## stannite HgCu2SiTe4 (#121), 300 K
r2SCAN+rVV10 results
median free path of the heat carriers: 73 nm
median speed of heat-carrying phonons: 1.7 km/s
median lifetime of heat-carrying phonons: 36 ps